1. LaGe (Cmcm): DFT-HSE06 near-Fermi-level density of states (DOS, window half-width ≈ 0.2 eV) 0.607 states/eV per atom, avg. Fermi velocity vF 3.872 10⁵ m/s, VRH shear modulus G 45.64 GPa, modulus of elasticity (Hill average) 112.2 GPa, Poisson's ratio (Hill) 0.229, longitudinal wave speed cL in a polycrystal 4.463 km/s
2. Ti3Mo2Al (P4/mmm): PBEsol+SOC near-Fermi-level density of states (DOS, window half-width ≈ 0.2 eV) 1.036 states/eV per atom
3. VTa2Se4 (C2/m): DFT-PBEsol near-Fermi-level density of states (DOS, window half-width ≈ 0.2 eV) 0.470 states/eV per atom, electron spin polarization in an energy window around EF 23.69 %, largest local magnetic moment (spin contribution) 1.914 μB
4. VZrS2Se2 (P-3m1), at 3 GPa: DFT (LDA) (remark: doubtful: the average over energy may be far from the value at the Fermi level itself, and can even change the other way) near-Fermi-level density of states (DOS, window half-width ≈ 0.2 eV) 0.446 states/eV per atom, electron spin polarization in an energy window around EF 8.15 %
5. Co3CuAl4 (P2/m), +3.6% uniaxial strain along [001], other dimensions held: DFT-r2SCAN near-Fermi-level density of states (DOS, window half-width ≈ 0.2 eV) 0.495 states/eV per atom, strain energy per atom 14.06 meV atom⁻¹, longitudinal stress in uniaxial tension (+) or compression (−) 10.20 GPa
6. Pb2ZnSTe2 (I4/mmm), at 4.5 GPa: DFT-r2SCAN near-Fermi-level density of states (DOS, window half-width ≈ 0.2 eV) 0.036 states/eV per atom
7. NiCu6 (C2/m): r²SCAN+rVV10 near-Fermi-level density of states (DOS, window half-width ≈ 0.2 eV) 0.411 states/eV per atom
8. PtCu4Ni2 (P-1): DFT-HSE06 near-Fermi-level density of states (DOS, window half-width ≈ 0.2 eV) 0.371 states/eV per atom